DFT results

We ran mBEEF on orthorhombic yttrium scandate (YScO₃) (space group Pmn2₁) (remark: doubtful: it includes the strain energy of another functional's geometry) and found that its energy of mixing from Sc2O3 and Y2O3 in the Pnma structure is 31.21 meV/atom. Experimentally, Si0.5Ge0.5 (alloy, amorphous) has an optical gap of 1.43 eV (film, hydrogenated a-Si,Ge:H, about 50 at.% Ge, magnetron sputtered, Tauc plot). When zinc-blende Si₀.₅Ge₀.₅ is calculated with RS-DDH, the calculated widest gap near the Fermi level is 0.905 eV and the calculated gap between filled and empty levels is 0.905 eV. When a (110)-oriented surface of orthorhombic Ni₅In₃Sn₂ (space group Cmcm) (7.9 Å thick layer) is calculated with GGA-PBEsol, the density of states within about 0.2 eV of the Fermi level is 0.602 states/eV per atom. We ran HSE on tetragonal NbPt₈ (space group I4/mmm) (remark: doubtful: it includes the strain energy of another functional's geometry) and found that its formation energy is -0.47 eV per atom.